PBEsol ΔSCF on r²SCAN+rVV10 geometries predicts that a surface Zn atom (bonded to 3 O, and to Cl of the adsorbate; 0.1 Å below the adsorbate-free surface's top heavy atom) beside the adsorbed product of the step Si2Cl6 → SiCl3* + SiCl3* (SiCl3 = trichlorosilyl) on unfunctionalized (10-10) face of ZnO in the wurtzite structure (coverage 0.75 per nm²) (remark: its lab check passed, but had no case like this; the product may have lower forms) has a Zn 2p3/2 core-level shift with respect to the substrate line of 0.28 eV.